Relaxed structures from a DFT study of ZrCl4 adsorbed on GaN(10-10), with one F on each top Ga and one H on each top N

They can include metastable forms and reference structures, such as a clean host or a free molecule. Learned potentials proposed many of the starting structures, and made any amorphous part.

A slab (Cl4F12Ga48H12N48Zr), relaxed in r2SCAN+rVV10 with the first 60 atoms held:
125
Lattice="10.8451 0 0 -4.9375 9.0948 0 0 0 33" pbc="T T F"
F 1.775 0.061 5
F 4.566 1.577 5.001
F 7.358 3.093 5.001
F -0.695 4.609 5
F 2.098 6.124 5
F 4.889 7.641 5
H 8.356 1.256 5.646
H 0.303 2.772 5.646
H 3.095 4.287 5.646
H 5.887 5.803 5.646
H -2.166 7.319 5.646
H 0.626 8.835 5.646
Ga 1.409 0.735 6.594
N 8.537 0.923 6.599
Ga 4.201 2.25 6.594
N 0.484 2.439 6.599
Ga 6.993 3.766 6.594
N 3.276 3.954 6.599
Ga -1.06 5.282 6.594
N 6.068 5.47 6.599
Ga 1.732 6.798 6.594
N -1.985 6.986 6.599
Ga 4.524 8.314 6.594
N 0.807 8.502 6.599
Ga 6.811 0.772 7.478
N 3.098 0.953 7.52
Ga -1.242 2.288 7.478
N 5.89 2.469 7.52
Ga 1.55 3.803 7.478
N -2.163 3.984 7.52
Ga 4.343 5.319 7.478
N 0.629 5.5 7.52
Ga -3.711 6.835 7.478
N 3.421 7.016 7.52
Ga -0.918 8.351 7.478
N -4.632 8.532 7.52
Ga 0 0 9.345
N 7.122 0.199 9.311
Ga 2.792 1.516 9.345
N -0.931 1.714 9.311
Ga 5.585 3.031 9.345
N 1.862 3.23 9.311
Ga -2.469 4.547 9.345
N 4.654 4.746 9.312
Ga 0.324 6.063 9.345
N -3.399 6.262 9.311
Ga 3.116 7.579 9.345
N -0.607 7.777 9.311
Ga 5.423 0 10.237
Ga 8.214 1.516 10.238
Ga 0.162 3.032 10.237
Ga 2.954 4.548 10.237
Ga 5.746 6.063 10.238
Ga -2.307 7.579 10.237
N 1.7 0.198 10.264
N 4.492 1.714 10.264
N 7.284 3.23 10.265
N -0.769 4.745 10.264
N 2.023 6.261 10.264
N 4.816 7.777 10.264
Ga 1.394 0.758 12.097
N 8.516 0.954 12.07
Ga 4.189 2.275 12.097
N 0.464 2.47 12.07
Ga 6.98 3.79 12.097
N 3.26 3.988 12.07
Ga -1.073 5.303 12.096
N 6.053 5.504 12.07
Ga 1.722 6.82 12.097
N -2.003 7.017 12.068
Ga 4.511 8.337 12.096
N 0.791 8.534 12.068
Ga 6.818 0.759 12.987
N 3.098 0.954 13.017
Ga 9.606 2.275 12.988
N 5.891 2.472 13.022
Ga 1.558 3.789 12.987
N 8.677 3.989 13.023
Ga 4.351 5.31 12.988
N 0.628 5.502 13.015
Ga -3.704 6.822 12.987
N 3.42 7.023 13.023
Ga -0.911 8.337 12.974
N 6.21 8.534 13.022
N 7.115 0.188 14.82
N 9.902 1.708 14.808
N 1.865 3.224 14.811
N 4.666 4.752 14.808
N -3.386 6.262 14.82
N -0.6 7.763 14.805
Ga 10.826 0.019 14.855
Ga 2.783 1.533 14.852
Ga 5.579 3.058 14.855
Ga -2.475 4.557 14.861
Ga 0.326 6.059 14.852
Ga 3.111 7.589 14.861
N 1.708 0.166 15.709
Ga 8.222 1.497 15.744
N 4.515 1.69 15.709
Ga 0.175 3.003 15.736
N 7.301 3.199 15.738
Ga 2.971 4.521 15.736
N -0.752 4.703 15.713
Ga 5.758 6.046 15.744
N 2.05 6.224 15.713
Ga -2.301 7.585 15.688
N 4.833 7.746 15.738
Ga 0.478 9.093 15.689
H 1.585 0.482 16.68
H 4.316 1.965 16.68
H 7.12 3.53 16.692
H -0.84 4.992 16.696
H 1.856 6.457 16.695
H 4.653 8.078 16.692
F 8.495 0.76 17.326
F 0.482 2.274 17.308
F 3.413 3.864 17.308
F 6.225 5.415 17.326
F -1.827 6.997 17.352
F 0.711 8.375 17.353
Cl 3.245 0.682 18.552
Cl 0.582 5.591 18.556
Zr -0.561 7.689 19.133
Cl -2.163 6.81 20.568
Cl 1.042 8.554 20.575
